Computed values

hydroxylated monoclinic ZrO2(-111), with 4.5 bridging OH per nm², reaction O-Zr(C5H5)(NMe2)2* + O3 → O-Zr(C5H5)(NMe2)(NMeCH2-OOOH)* (oxidant's insertion; following O-H* + ZrCp(NMe2)3 → O-Zr(C5H5)(NMe2)2* + HNMe2; the grafted Zr is bonded to two O of the surface), 1.33 nm² cell / RPBE//r2SCAN+rVV10 (remark: not checked against measurements; a barrierless path may exist; a lower path may exist; a spin crossing wasn't calculated; an electron probably moves on adsorption; one determinant describes ozone poorly; other bonds change too; the surface has already gained unpaired spins) / barrier height referenced to the adsorbed state 0.71 eV
OH⁻-mediated Si–O bond scission in the SiO2 model cluster Si(OH)F2-OSiH3 in water, 1 M etchant, 4 more waters treated explicitly, associative channel / LC-ωPBE-D3(BJ)/SMD//B3LYP-D4 (remark: this method missed its lab check; in ωB97M-V/SMD it lies below a neighboring minimum, so is no barrier from that side) / ΔG(TS2, 2 H transfers) vs. separated reactants at 25 °C 8.5 kJ mol⁻¹
rock salt ZnO with Li on 4.17% of the cation sites and Y on 4.17% of the cation sites, stress-free, one quasi-random Zn44Li2Y2O48 cell / r2SCAN+rVV10 / volume per cation 19.59 Å^3
(Mg, Hf) co-doped layered hexagonal AlN with 8.33% Mg and 8.33% Hf on the cation sites, layers held flat, wz (0001) in-plane lattice, ε_∥ = -1%, 1 SQS, Al40Mg4Hf4N48 / HSE06 on r2SCAN+rVV10 geometries (remark: this method missed its lab check) / calculated band gap (counting any defect levels) 3.08 eV
gas-phase reaction Mn(C5Me5)2 → Mn(C5Me5) + C5Me5 / a collision-limit estimate on ωB97M-V//PBE0-D3(BJ) (remark: not checked against measurements; the functionals disagree widely) / upper-bound log10 k(p→∞) at 200 °C, with k in s⁻¹ -14.5 / upper-bound log10 k(p→∞) at 300 °C, with k in s⁻¹ -8.3 / upper-bound log10 k(p→∞) at 400 °C, with k in s⁻¹ -3.9
ferroelectric LiTaO3 in R3c, Pt interstitial defect (Pt_{i}) / HSE06 hybrid DFT / distance between Pt and its nearest neighbor O in the 0 charge state 1.96 Å / distance between Pt and its nearest neighbor O in the -1 charge state 1.94 Å / distance between Pt and its nearest neighbor O in the -2 charge state 2.19 Å
fluorinated monoclinic HfO2(-111) surface at a F coverage of 18.3 nm⁻², reaction Hf(Me2amd)3* + F* → Hf vacancy + HfF(Me2amd)3(g) (Me2amd = N,N'-dimethylacetamidinate) at a top Hf atom (originally bonded to 6 F; already out on the surface, 6.3 Å from its lattice site), rebuilt surface, 1.31 nm² simulation cell / r2SCAN+rVV10 (remark: not checked against measurements; the surface has many rebuilt forms, and lower ones may exist; the surface is metastable, as it has a lower form) / energy required for desorption of the etch product 4.10 eV
β-Ga2O3, S-vacancy pair (SO–VGa), charge 0, spin 1/2, on the Ga site with 4 O at a mean 1.84 Å and the O site with 3 Ga at a mean 1.87 Å, about C1 symmetry, nucleus: O with 1 S at 1.60 Å and 1 Ga at 2.02 Å, 1.6 Å from the atom with the most spin / r2SCAN on HSE06 geometries (remark: a lower, rearranged state exists; in a test radical the isotropic part was over 25% off the all-electron value) / Fermi contact hyperfine coupling a_iso of ¹⁷O -27.7 MHz / anisotropic ¹⁷O hyperfine coupling constant b (A∥ = a + 2b) -20.5 MHz
AlN, Hf-N pair (Hf_{Al}–N_{i}), most stable configuration of each charge state / DD-r2SCAN (remark: not checked against measurements) / V_rel (q = 0) 16.9 Å^3 / rate of change of formation energy with (001) in-plane biaxial tensile strain at charge 0 -525 meV/% / rate of change of the formation energy with uniaxial-stress tensile strain along [100], q = 0, lowest value over orientations -193 meV/% / strain derivative of the defect formation energy for uniaxial stress along [100] (tensile strain positive), charge state 0, maximum over defect orientations -184 meV/%
Al3Ir in P6_3/mmc, unsupported nanowire of diameter 0.56 nm with its axis along [10-10], made, wire stoichiometry Al9Ir3, 12 atoms in the 1D unit cell, temperature 300 K, axial current flow / RPBE on rescaled r2SCAN geometries (remark: not checked against measurements; partly reconstructed from the ideal cut) / G_ball (ΔE_F = -0.2 eV) 0.997 G₀ / G_ball (ΔE_F = -0.1 eV) 0.887 G₀ / G_ball (ΔE_F = +0.1 eV) 0.789 G₀ / G_ball (ΔE_F = +0.2 eV) 0.645 G₀
α-cristobalite SiO2(101) slab bearing 4.9 NH2 per square nanometer of surface, band of the rock of NH2 bonded to Hf and Si (one mode per cell) at the reacting site after the step N-H* + Hf(NEtMe)4 → N-Hf(NEtMe)3* + HNEtMe, cell area 1.6 nm² / DFT (PBEsol) (remark: not checked against measurements; one of several forms of this termination; the product may have lower forms; less sure, as it couples to atoms that were held; rough, from few k-points) / infrared band strength per cell, summed over the two in-plane axes 16 km/mol
reaction cyclo[C(CHCH2)CHCHCHCH]* → cyclo[C(CCH2)CHCHCHCH]* + H* on Ni-terminated δ-Ni2Si(100) (axes b < a < c) precovered with 15.3 Si per nm², surface cell area 1.05 nm² / rev-vdW-DF2 (remark: the barrier may be too high, as the path starts above the reactants' lowest state) / stretched C-H bond length in the TS geometry (bond breaking) 1.65 Å / rigid-slab imaginary frequency at the first-order saddle point, given as a positive number 431 cm⁻¹ / total net Bader charge of the adsorbed species in the TS geometry -2.15 e / zero-point vibrational energy correction to the forward reaction barrier -0.17 eV